First-principles data

We ran r2SCAN+U on monoclinic Li$_{2}$V$_{2}$O$_{5}$(SO$_{4}$) (space group Cc) and found that its Li capacity of the first oxidation step is 184 mAh/g and its specific capacity for the first step of reduction by lithium is 92 mAh/g.
We ran r2SCAN+U on monoclinic LiVMoO$_{6}$ (space group Cm) and found that its Li capacity of the first oxidation step is 72 mAh/g and its specific capacity for the first step of reduction by lithium is 54 mAh/g.